Simulation summary

Q: What does r2SCAN+D3(BJ) give for the NbLi₃O₄(100) surface in I4/mmm (t_film = 6.1 Å)?
A: The E_vac − E_CBM is 4.27 eV.

Q: What does v2-sregTM give for RhCu₂I₆ in R3̄?
A: The electronic DOS in a window of about ±0.4 eV centered on the Fermi energy is 0.857 states/eV per atom.